Computed values

Within scalar-relativistic r2SCAN, an isolated pair of neutral C and Na atoms (lowest electronic state found) is found to have a highest occupied molecular orbital energy at a separation of 1.3 Å of -3.16 eV, a highest occupied molecular orbital energy at a separation of 1.4 Å of -3.48 eV, a highest occupied molecular orbital energy at a separation of 1.5 Å of -3.59 eV, a highest occupied molecular orbital energy at a separation of 1.6 Å of -3.75 eV, a highest occupied molecular orbital energy at a separation of 1.8 Å of -4.02 eV and a highest occupied molecular orbital energy at a separation of 2 Å of -3.97 eV.
Within transition-state theory on HSE06-D3(BJ)//r2SCAN+rVV10, trichloro(cyclopentadienyl)hafnium adsorbed on a full inhibitor layer of bis(dimethylamino)dimethylsilane (bound by SiMe2(NMe2)2 + H* → SiC4H12N* + C2H7N; 1.7 per nm²), less one molecule per cell, on non-crystalline HfO2 with 6.7 surface OH groups per square nanometer (surface cell area 1.19 nm², p = 10 Pa) (remark: not checked against measurements; one patch of a glass that a learned potential made; with estimated vibrations) is found to have a log10 of the equilibrium fractional coverage by the intact molecule at 250 °C, ignoring reactions of -0.8.
Within rev-vdW-DF2, subsurface interstitial O under the Si-terminated NbSi2(10-12) surface (the most weakly bound atom of an adsorbed layer of 4.9 O atoms/nm² (5 per cell), with the others left on the surface, most stable site up to 2.15 Å deep) is found to have an O height above the topmost atoms of the clean surface of -1.16 Å, a nearest-neighbor O–Si distance of 1.72 Å, a shortest distance from this oxygen atom to another oxygen atom of the layer of 2.42 Å and an O Bader charge of -1.63 e.
Within HSE06 hybrid DFT, La on B's site in zinc-blende BP (space group F-43m) (neutral, La relaxed off the site) (remark: from a small supercell, whose images affect the defect strongly; rough, as an atom is too loosely held to be harmonic; the force constants are rough) is found to have an on-site spring constant k_min of lanthanum in the most compliant direction of 9.4 eV/Å², a middle eigenvalue of the on-site force-constant matrix of La of 20.4 eV/Å² and a largest eigenvalue of the on-site force-constant matrix of La of 23.0 eV/Å².